Simulation summary

Task: estimate the transition-state theory on HSE06-D3(BJ)//r²SCAN+rVV10 result for the reaction [C4H12NSi]* + Ru(chd)(CO)3 → [C4H12NSi]Ru(chd)(CO)2* + CO (Ru(chd)(CO)3 = tricarbonyl(1,3-cyclohexadiene)ruthenium) at a full inhibitor layer of bis(dimethylamino)dimethylsilane (bound by SiMe2(NMe2)2 + H* → SiC4H12N* + C2H7N; 2.1 per nm²), less one molecule per cell, on amorphous SiO2 with 4.1 OH per nm² (1.45 nm² cell, gas at 10 Pa) (remark: not checked against measurements; an unconfirmed saddle; one patch of a glass that a learned potential made; the reference layer relaxed to a lower form; the slab has a lower form; with estimated vibrations).
Answer: log10 of the net rate per site in s⁻¹ at 150 °C, ignoring competing reactions -16.4, log10 of the net rate per site in s⁻¹ at 250 °C, ignoring competing reactions -13.2 and log10 of the net rate per site in s⁻¹ at 350 °C, ignoring competing reactions -11.0

Task: estimate the transition-state theory on r²SCAN+rVV10 result for the reaction [C6H5N]H* + TaCl5 → [C6H5N]TaCl4* + HCl at a full inhibitor layer of aniline (bound by aniline → C6H6N* + ½ H2; 2.6 per nm²) on clean (110) facet of Mo (1.54 nm² cell, gas at 10 Pa) (remark: not checked against measurements; with estimated vibrations).
Answer: log10 of the net rate per site in s⁻¹ at 250 °C, ignoring competing reactions -3.2, log10 of the net rate per site in s⁻¹ at 400 °C, ignoring competing reactions -2.7 and log10 of the net rate per site in s⁻¹ at 550 °C, ignoring competing reactions -2.3

Q: What does transition-state theory on rev-vdW-DF2//r²SCAN+rVV10 give for the reaction HfCl4 → HfCl3* + Cl* at a full inhibitor layer of (dimethylamino)trimethylsilane (bound by SiMe3(NMe2) + H* → SiC3H9* + C2H7N; 3.4 per nm²), less one molecule per cell, on amorphous InGaZnO4 with 6.9 OH per nm² (1.16 nm² cell, gas at 10 Pa) (remark: not checked against measurements; from a constrained structure, not a true saddle; one patch of a glass that a learned potential made; the product can fall back, so it assumes a further step that takes 1 s; the slab has a lower form; the top may be a constrained point on the way into the layer; with estimated vibrations)?
A: The log10 of the net rate per site in s⁻¹ at 150 °C, ignoring competing reactions is 0.5, the log10 of the net rate per site in s⁻¹ at 250 °C, ignoring competing reactions is -0.3 and the log10 of the net rate per site in s⁻¹ at 350 °C, ignoring competing reactions is -2.3.

Task: estimate the transition-state theory on rev-vdW-DF2//r²SCAN+rVV10 result for the reaction O-H* + MoOF4 → O-MoF4(OH)* on hydroxylated monoclinic ZrO2(-111), with 4.5 bridging OH per nm² (1.33 nm² cell, gas at 10 Pa) (remark: this method missed its lab check on sticking probabilities; includes a rearrangement of the surface; other bonds change too; the product can fall back, so it assumes a further step that takes 1 s; with estimated vibrations).
Answer: log10 of the net rate per site in s⁻¹ at 150 °C, ignoring competing reactions -4.2, log10 of the net rate per site in s⁻¹ at 250 °C, ignoring competing reactions -2.6, log10 of the net rate per site in s⁻¹ at 350 °C, ignoring competing reactions -2.3 and log10 of the net rate per site in s⁻¹ at 450 °C, ignoring competing reactions -2.0

Q: What does transition-state theory on ωB97M-V//r²SCAN+rVV10 give for the reaction Hf(NMe2)4 → HfC8H24N4(H)* (in which the surface's O-H bond parts, with what it took from the surface in brackets; Hf(NMe2)4 = tetrakis(dimethylamido)hafnium) at a full inhibitor layer of benzenethiol (bound by PhSH + OH* → C6H5S* + H2O; 4.2 per nm²) on amorphous HfO2 surface with an OH density of 6.7 nm⁻² (1.19 nm² cell, gas at 10 Pa) (remark: not checked against measurements; a product has no bond to the surface, and might desorb; an unconfirmed saddle; one patch of a glass that a learned potential made; other bonds change too; the product can fall back, so it assumes a further step that takes 1 s; with estimated vibrations)?
A: The log10 of the net rate per site in s⁻¹ at 150 °C, ignoring competing reactions is -23.9, the log10 of the net rate per site in s⁻¹ at 250 °C, ignoring competing reactions is -20.5 and the log10 of the net rate per site in s⁻¹ at 350 °C, ignoring competing reactions is -20.2.

Task: estimate the transition-state theory on optB88-vdW//r²SCAN+rVV10 result for the reaction Ru(cymene)(chd) → RuC16H20* + H* + H* (in which further bonds part too; Ru(cymene)(chd) = (1,3-cyclohexadiene)(p-cymene)ruthenium) on clean (110) facet of W (1.13 nm² cell, gas at 10 Pa) (remark: r2SCAN+rVV10 missed its lab check on sticking probabilities; crowded by its periodic images; from a constrained structure, not a true saddle; other bonds change too; the adsorbed molecule has a nearly broken bond; with estimated vibrations).
Answer: log10 of the net rate per site in s⁻¹ at 150 °C, ignoring competing reactions 3.9, log10 of the net rate per site in s⁻¹ at 250 °C, ignoring competing reactions 4.1, log10 of the net rate per site in s⁻¹ at 350 °C, ignoring competing reactions 4.1 and log10 of the net rate per site in s⁻¹ at 450 °C, ignoring competing reactions 4.0

Q: What does transition-state theory on rev-vdW-DF2//r²SCAN+rVV10 give for the reaction N-H* + HfCp2Cl2 → N-Hf(C5H5)Cl2* + CpH (HfCp2Cl2 = dichlorobis(cyclopentadienyl)hafnium) on amorphous Si3N4 with 4.3 NH2 and 4.3 NH per 100 Å² of surface (1.16 nm² cell, gas at 10 Pa) (remark: this method missed its lab check on sticking probabilities; a higher saddle may lie on the way; its edge-sharing tetrahedra may be unusually reactive; one patch of a glass that a learned potential made; the adsorbed and transition states count from slightly different forms of the surface; the slab has a lower form; with estimated vibrations)?
A: The log10 of the net rate per site in s⁻¹ at 150 °C, ignoring competing reactions is -12.7, the log10 of the net rate per site in s⁻¹ at 250 °C, ignoring competing reactions is -10.7, the log10 of the net rate per site in s⁻¹ at 350 °C, ignoring competing reactions is -9.4 and the log10 of the net rate per site in s⁻¹ at 450 °C, ignoring competing reactions is -8.4.

Task: estimate the transition-state theory on optB88-vdW//r²SCAN+rVV10 result for the reaction RuO4 → RuO3* + O* at a full inhibitor layer of CF3COOH (bound by CF3COOH → C2O2F3* + ½ H2; 6.3 per nm²), less one molecule per cell, on clean (0001) facet of Ru (1.57 nm² cell, gas at 10 Pa) (remark: not checked against measurements; from a constrained structure, not a true saddle; the inhibitors move aside, over an unknown barrier; the rate leaves out the wait in a deeper state, so may be far too fast; the top may be a constrained point on the way into the layer; with estimated vibrations).
Answer: log10 of the net rate per site in s⁻¹ at 150 °C, ignoring competing reactions -8.1, log10 of the net rate per site in s⁻¹ at 250 °C, ignoring competing reactions -6.4 and log10 of the net rate per site in s⁻¹ at 350 °C, ignoring competing reactions -5.3

Task: estimate the transition-state theory on optB88-vdW//r²SCAN+rVV10 result for the reaction [C6H6N]* + Mo(CO)6 → [C6H6N]Mo(CO)5* + CO at a full inhibitor layer of aniline (bound by aniline + OH* → C6H6N* + H2O; 4.5 per nm²) on amorphous Al2O3 surface with an OH density of 7.2 nm⁻² (1.11 nm² cell, gas at 10 Pa) (remark: not checked against measurements; from a constrained structure, not a true saddle; one patch of a glass that a learned potential made; the final products' energy is unknown; the slab has a lower form; with estimated vibrations).
Answer: log10 of the net rate per site in s⁻¹ at 150 °C, ignoring competing reactions -68.0, log10 of the net rate per site in s⁻¹ at 250 °C, ignoring competing reactions -55.1 and log10 of the net rate per site in s⁻¹ at 350 °C, ignoring competing reactions -46.2

Q: What does transition-state theory on rev-vdW-DF2//r²SCAN+rVV10 give for the reaction HfCl4 → HfCl3* + Cl* at a full inhibitor layer of (dimethylamino)trimethylsilane (bound by SiMe3(NMe2) → SiC5H14N* + ½ H2; 2.0 per nm²), less one molecule per cell, on clean (0001) facet of Co (1.47 nm² cell, gas at 10 Pa) (remark: not checked against measurements; from a constrained structure, not a true saddle; the product can fall back, so it assumes a further step that takes 1 s; with estimated vibrations)?
A: The log10 of the net rate per site in s⁻¹ at 150 °C, ignoring competing reactions is -0.8, the log10 of the net rate per site in s⁻¹ at 250 °C, ignoring competing reactions is -0.4 and the log10 of the net rate per site in s⁻¹ at 350 °C, ignoring competing reactions is -0.2.

Q: What does transition-state theory on HSE06-D3(BJ)//r²SCAN+rVV10 give for the reaction O-H* + MoO2Cl2 → O-MoOCl2(OH)* on native oxide of tungsten, modeled as amorphous WO3 with 4.1 OH per nm² (1.46 nm² cell, gas at 10 Pa) (remark: r2SCAN+rVV10 missed its lab check on sticking probabilities; one patch of a glass that a learned potential made; the product can fall back, so it assumes a further step that takes 1 s; with estimated vibrations)?
A: The log10 of the net rate per site in s⁻¹ at 150 °C, ignoring competing reactions is -3.6, the log10 of the net rate per site in s⁻¹ at 250 °C, ignoring competing reactions is -5.5, the log10 of the net rate per site in s⁻¹ at 350 °C, ignoring competing reactions is -6.9 and the log10 of the net rate per site in s⁻¹ at 450 °C, ignoring competing reactions is -7.8.

Task: estimate the transition-state theory on HSE06-D3(BJ)//r²SCAN+rVV10 result for the reaction Hf(NMe2)4 → Hf(NMe2)3* + NMe2* (Hf(NMe2)4 = tetrakis(dimethylamido)hafnium) on amorphous MoO3 with 4.1 OH per nm² (a model of molybdenum's native oxide) (1.46 nm² cell, gas at 10 Pa) (remark: r2SCAN+rVV10 missed its lab check on sticking probabilities; a structure isn't fully relaxed; an electron probably moves on adsorption; crowded by its periodic images; from a constrained structure, not a true saddle; its electronic state is in doubt; one patch of a glass that a learned potential made; with estimated vibrations).
Answer: log10 of the net rate per site in s⁻¹ at 150 °C, ignoring competing reactions -3.5, log10 of the net rate per site in s⁻¹ at 250 °C, ignoring competing reactions -0.4, log10 of the net rate per site in s⁻¹ at 350 °C, ignoring competing reactions 1.5 and log10 of the net rate per site in s⁻¹ at 450 °C, ignoring competing reactions 1.2

Task: estimate the transition-state theory on HSE06-D3(BJ)//r²SCAN+rVV10 result for the reaction O-H* + MoCl5 → O-MoCl4* + HCl at a full inhibitor layer of butanethiol (bound by BuSH + OH* → C4H9S* + H2O; 5.6 per nm²), less one molecule per cell, on Cu2O(100) with 5.6 bridging OH per nm² (a model of copper's native oxide) (1.43 nm² cell, gas at 10 Pa) (remark: not checked against measurements; its electronic state is in doubt; with estimated vibrations).
Answer: log10 of the net rate per site in s⁻¹ at 250 °C, ignoring competing reactions 1.2, log10 of the net rate per site in s⁻¹ at 400 °C, ignoring competing reactions 1.7 and log10 of the net rate per site in s⁻¹ at 550 °C, ignoring competing reactions 1.2

Task: estimate the transition-state theory on rev-vdW-DF2//r²SCAN+rVV10 result for the reaction Cu(hfac)2 → Cu(hfac)* + hfac* (Cu(hfac)2 = bis(hexafluoroacetylacetonato)copper) on bare Cu(111) (1.48 nm² cell, gas at 10 Pa) (remark: this method missed its lab check on sticking probabilities; a lower, reacted state exists; the adsorbed molecule has a nearly broken bond; the product can fall back, so it assumes a further step that takes 1 s).
Answer: log10 of the net rate per site in s⁻¹ at 150 °C, ignoring competing reactions 2.4, log10 of the net rate per site in s⁻¹ at 250 °C, ignoring competing reactions 1.5, log10 of the net rate per site in s⁻¹ at 350 °C, ignoring competing reactions -0.7 and log10 of the net rate per site in s⁻¹ at 450 °C, ignoring competing reactions -2.4

Task: estimate the transition-state theory on HSE06-D3(BJ)//r²SCAN+rVV10 result for the reaction Ge-H* + SiMe3(NMe2) → Ge-NMe2* + SiHMe3 (SiMe3(NMe2) = (dimethylamino)trimethylsilane) on Ge(100)-(2×1), with one H on each dimer atom (1.28 nm² cell, gas at 10 Pa) (remark: r2SCAN+rVV10 missed its lab check on sticking probabilities; with estimated vibrations).
Answer: log10 of the net rate per site in s⁻¹ at 150 °C, ignoring competing reactions -15.6, log10 of the net rate per site in s⁻¹ at 250 °C, ignoring competing reactions -13.0, log10 of the net rate per site in s⁻¹ at 350 °C, ignoring competing reactions -11.2 and log10 of the net rate per site in s⁻¹ at 450 °C, ignoring competing reactions -9.9

Q: What does transition-state theory on r²SCAN+rVV10 give for the reaction N-H* + MoF6 → N-MoF5* + HF on a-Si2N2O (NH2: 1.7 nm⁻², OH: 3.4 nm⁻², NH: 3.4 nm⁻²) (1.18 nm² cell, gas at 10 Pa) (remark: this method missed its lab check on sticking probabilities; includes a surface proton's move; its edge-sharing tetrahedra may be unusually reactive; one patch of a glass that a learned potential made; other bonds change too; the adsorbed by-product has given its proton to another atom; the slab has a lower form; with estimated vibrations)?
A: The log10 of the net rate per site in s⁻¹ at 150 °C, ignoring competing reactions is 0.6, the log10 of the net rate per site in s⁻¹ at 250 °C, ignoring competing reactions is 0.4, the log10 of the net rate per site in s⁻¹ at 350 °C, ignoring competing reactions is 0.1 and the log10 of the net rate per site in s⁻¹ at 450 °C, ignoring competing reactions is -0.1.

Q: What does transition-state theory on r²SCAN+rVV10 give for the reaction O-[C4H12NSi]* + MoO2Cl2 → O-MoOCl2(O[C4H12NSi])* at a full inhibitor layer of bis(dimethylamino)dimethylsilane (bound by SiMe2(NMe2)2 + H* → SiC4H12N* + C2H7N; 3.1 per nm²) on amorphous Ta2O5 with 4.7 OH per nm² (1.27 nm² cell, gas at 10 Pa) (remark: not checked against measurements; one patch of a glass that a learned potential made; the product can fall back, so it assumes a further step that takes 1 s; the slab has a lower form; with estimated vibrations)?
A: The log10 of the net rate per site in s⁻¹ at 250 °C, ignoring competing reactions is -13.5, the log10 of the net rate per site in s⁻¹ at 400 °C, ignoring competing reactions is -12.8 and the log10 of the net rate per site in s⁻¹ at 550 °C, ignoring competing reactions is -13.1.

Q: What does transition-state theory on r²SCAN+rVV10 give for the reaction HfCl4 → HfCl3* + Cl* at a full inhibitor layer of bis(dimethylamino)dimethylsilane (bound by SiMe2(NMe2)2 + H* → SiC4H12N* + C2H7N; 1.9 per nm²) on disordered RuO2 layer on Ru(0001), with 3.8 OH per nm² (a model of ruthenium's native oxide) (1.57 nm² cell, gas at 10 Pa) (remark: not checked against measurements; one patch of a glass that a learned potential made; the product can fall back, so it assumes a further step that takes 1 s; with estimated vibrations)?
A: The log10 of the net rate per site in s⁻¹ at 150 °C, ignoring competing reactions is 4.2, the log10 of the net rate per site in s⁻¹ at 250 °C, ignoring competing reactions is 3.1 and the log10 of the net rate per site in s⁻¹ at 350 °C, ignoring competing reactions is 0.3.

Q: What does transition-state theory on ωB97M-V//r²SCAN+rVV10 give for the reaction [C4H9O3P]H* + HfCl4 → [C4H9O3P]HfCl3* + HCl at a full inhibitor layer of butylphosphonic acid (bound by BuPO3H2 + H* → PC4H10O3* + H2; 5.1 per nm²), less one molecule per cell, on silicon (100) surface, 2×1 dimer reconstruction, with one hydrogen atom on each dimer atom (1.18 nm² cell, gas at 10 Pa) (remark: not checked against measurements; from a constrained structure, not a true saddle; the products lie above the transition state; with estimated vibrations)?
A: The log10 of the net rate per site in s⁻¹ at 150 °C, ignoring competing reactions is -1.1, the log10 of the net rate per site in s⁻¹ at 250 °C, ignoring competing reactions is 0.9 and the log10 of the net rate per site in s⁻¹ at 350 °C, ignoring competing reactions is 0.8.

Q: What does transition-state theory on HSE06-D3(BJ)//r²SCAN+rVV10 give for the reaction SiH2Cl2 → SiH2Cl* + Cl* on adsorbate-free Si0.5Ge0.5(100) with p(2×2) dimer buckling (1.22 nm² cell, gas at 10 Pa) (remark: r2SCAN+rVV10 missed its lab check on sticking probabilities; a by-product's leaving isn't counted; a lower path may exist; a lower, reacted state exists; one random arrangement of the alloy; the product can fall back, so it assumes a further step that takes 1 s)?
A: The log10 of the net rate per site in s⁻¹ at 150 °C, ignoring competing reactions is 4.3, the log10 of the net rate per site in s⁻¹ at 250 °C, ignoring competing reactions is 3.8, the log10 of the net rate per site in s⁻¹ at 350 °C, ignoring competing reactions is 3.1 and the log10 of the net rate per site in s⁻¹ at 450 °C, ignoring competing reactions is 1.5.

Q: What does transition-state theory on rev-vdW-DF2//r²SCAN+rVV10 give for the reaction Ru(EtCp)(dmpd) → Ru(EtCp)* + dmpd* (Ru(EtCp)(dmpd) = (2,4-dimethylpentadienyl)(ethylcyclopentadienyl)ruthenium) at a full inhibitor layer of butanal (bound by butanal → C4H7O* + ½ H2; 5.6 per nm²), less one molecule per cell, on pristine TiN(100) (1.78 nm² cell, gas at 10 Pa) (remark: not checked against measurements; from a constrained structure, not a true saddle; the final products' energy is unknown; with estimated vibrations)?
A: The log10 of the net rate per site in s⁻¹ at 150 °C, ignoring competing reactions is -65.2, the log10 of the net rate per site in s⁻¹ at 250 °C, ignoring competing reactions is -53.0 and the log10 of the net rate per site in s⁻¹ at 350 °C, ignoring competing reactions is -44.7.

Q: What does transition-state theory on rev-vdW-DF2//r²SCAN+rVV10 give for the reaction C2H3O2* + H2O → AcOH + OH* at a full inhibitor layer of acetic acid (bound by AcOH + OH* → C2H3O2* + H2O; 4.1 per nm²) on amorphous TiO2 surface with an OH density of 4.1 nm⁻² (1.46 nm² cell, gas at 10 Pa) (remark: r2SCAN+rVV10 missed its lab check on layers' densities and losses; includes a rearrangement of the surface; one patch of a glass that a learned potential made; the loss may only thin the layer)?
A: The log10 of the net rate per site in s⁻¹ at 150 °C, ignoring competing reactions is 1.0, the log10 of the net rate per site in s⁻¹ at 250 °C, ignoring competing reactions is 2.0, the log10 of the net rate per site in s⁻¹ at 350 °C, ignoring competing reactions is 2.7 and the log10 of the net rate per site in s⁻¹ at 450 °C, ignoring competing reactions is 3.2.